Calculated properties

Compound; Symmetry; System; Theory; Remark; Surface formation energy [J/m²]
TlRbS; P3m1; (11-20) facet, t_film = 10.7 Å; PBEsol; -; 0.25
Na2CrF4; P21/c; (010) surface, 4.7 Å film; MACE-MPA-0 (machine-learned potential); -; 0.37
MoCuO4-III; -; (100) facet, t_film = 4.6 Å; PBEsol; not the ground state; 2.23
VMo2O6; P4_2/mnm; (001) facet, t_film = 8.3 Å; r²SCAN; doubtful: the cell's symmetry or starting geometry may have kept it from a lower structure; 1.41
ordered BaS0.2Se0.8; Immm; (100) facet, t_film = 9.2 Å; PBEsol+D3(BJ); doubtful: it includes the strain energy of another functional's geometry; 0.86
YbBr2; Pbcn; (010) facet, t_film = 8.1 Å; r²SCAN; -; 0.34
CdPb2S3; Imm2; (100) facet, t_film = 10.6 Å; SCAN+rVV10; doubtful: it includes the strain energy of another functional's geometry; 0.60
BaPdO3; P63mc; (10-10) surface, 19.6 Å film; TM; doubtful: it includes the strain energy of another functional's geometry; 0.60
YLi2O6I; R-3; (11-20) facet, t_film = 10.3 Å; SG4; doubtful: it includes the strain energy of another functional's geometry; 1.32
Mo2Ti3WC6; C2/m; (100) facet, t_film = 4.6 Å; SevenNet-0 (machine-learned potential); -; 3.19
CdAg; Pm-3m; (110) facet, t_film = 11.7 Å; PBEsol; -; 0.90
HgNaSe; C2/m; (010) facet, t_film = 10.7 Å; HSE12; doubtful: it includes the strain energy of another functional's geometry; 0.19